Simulation summary

crystal; case; functional; remark; result
CH3CH2CH2CH3 adsorbed on Ir(111); -; optB88-vdW//rev-vdW-DF2; the same calculation in rev-vdW-DF2 missed its lab check; "chemisorption or physisorption energy (negative if bound) -0.62 eV; formation energy with CH4(g) and H2(g) as reference states 1.34 eV"
TiF4/a-SiO2 with 4.1 surface OH groups per nm²; molecular adsorption, coverage 0.69 nm⁻²; rev-vdW-DF2//r2SCAN+rVV10; "the same calculation in r2SCAN+rVV10 missed its lab check; one small patch, and a learned potential made the glass; the surface is metastable, as it has a lower form"; E_slab+ads − E_slab − E_ads,free -0.77 eV
Ga(NMe2)3 adsorbed on bare amorphous InGaZnO4; coverage 0.86 per nm², intact; HSE06-D3//r2SCAN+rVV10; "not checked against measurements; the gap nearly closes, so it's sensitive to the cell and method; one small patch, and a learned potential made the glass; counts from the monomer, though the vapour can be largely dimers; a bond of the surface opens"; E_slab+ads − E_slab − E_ads,free -4.15 eV
Ru(EtCp)2 adsorbed on Ru(10-15) precovered with 1.2 (EtCp) per nm²; supercell area of 1.69 nm²; optB88-vdW//rev-vdW-DF2; "the same calculation in rev-vdW-DF2 missed its lab check on clean surfaces; an adsorbed state may be short-lived"; "chemisorption or physisorption energy (negative if bound) -2.33 eV; change in adsorbate binding energy from the clean surface (positive = weakened, negative = strengthened) 0.52 eV"
acetic acid adsorbed on bare Si(100), with buckled dimers (p(2×2)); molecular adsorption, coverage 0.85 nm⁻²; RPA@PBEsol//r2SCAN+rVV10; the same calculation in CCSD(T)-corrected RPA+rSE missed its lab check; E_slab+ads − E_slab − E_ads,free -1.41 eV
N2O on clean W(110); molecular adsorption, coverage 0.88 nm⁻²; r2SCAN+rVV10; "this method missed its lab check; at best metastable, as a reacted form is lower in r2SCAN+rVV10"; E_slab+ads − E_slab − E_ads,free -3.00 eV
Hf(NEt2)4 adsorbed on β-Si3N4(0001) with 6.0 F and 6.0 NH per nm²; molecular adsorption, coverage 0.67 nm⁻²; rev-vdW-DF2//r2SCAN+rVV10; not checked against measurements; E_slab+ads − E_slab − E_ads,free -0.72 eV
PH3(ads) on CoSi2(110) with Co/Si termination; -; rev-vdW-DF2; this method missed its lab check; chemisorption or physisorption energy (negative if bound) -1.38 eV